First-principles data

Ag2O4RbV [I-42m, no. 121] / r2SCAN shifted to the HSE06 gap / RI (long-wavelength limit): 2.06 / ε_inf: 4.25 / index of refraction n for 589 nm light: 2.15 / long-wavelength refractive-index anisotropy: 0.003 / birefringence (λ = 589 nm): 0.015 / νd: 14
AsNaO5Pd [C2/c, no. 15] / r2SCAN meta-GGA / ΔHf: -1.15 eV per atom
C16H12ClNOS [P-1, no. 2] / r2SCAN+rVV10 / ΔHf: -0.05 eV per atom
CaHgLi [Cmcm, no. 63] / r2SCAN meta-GGA / occupation n_5d per Hg atom: 10 / occupied Hg 5d band center relative to the Fermi level: -7.56 eV
Pd2Pt5Sc [I4/mmm, no. 139] / r2SCAN meta-GGA / N(EF): 1.01 per eV per atom
Ba2Fe3B5 [C2] / r2SCAN meta-GGA / Fermi-level DOS projected onto Ba 5d orbitals (per eV per Ba atom): 0.31 / Fermi-level DOS projected onto Fe 3d orbitals (per eV per Fe atom): 0.79 / Fermi-level DOS projected onto B 2p orbitals (per eV per B atom): 0.16
KS2 [I-42d, no. 122] / r2SCAN+rVV10 / E(VB) − E(VB−1): 0.00 eV
Ba6Br3HPd2 [C2/m, no. 12] / r2SCAN+rVV10 / L* (CIELAB colour): 53 / colour parameter a*: 1 / CIELAB b*: 5 / CIELAB chroma C*: 5
Au2Ba8Mg [C2/m, no. 12] / r2SCAN meta-GGA / occupation n_5p per Ba atom: 6.0 / occupied Ba 5p band center relative to the Fermi level: -14.61 eV / occupation n_5d per Au atom: 9.8 / occupied Au 5d band center relative to the Fermi level: -4.61 eV
BaH3NaNi [P63/mmc, no. 194] / r2SCAN meta-GGA / magnitude of the Ba quadrupole coupling constant: 85.6 MHz / highest ν_NQR(Ba): 42.8 MHz / principal EFG component Vzz at the Ni site: 16.9 ×10²¹ V/m² / electric field gradient asymmetry η at the nickel nucleus: 0.00 / magnitude of the Ni quadrupole coupling constant: 66.3 MHz / highest ν_NQR(Ni): 33.2 MHz
C7H14O6 [C2, no. 5] / r2SCAN+rVV10 / bulk modulus B0: 18 GPa
La3O16SrV4 [P-4m2, no. 115] / r2SCAN meta-GGA / NN V–O separation: 1.70 Å / NN La–O separation: 2.47 Å / NN Sr–O separation: 2.51 Å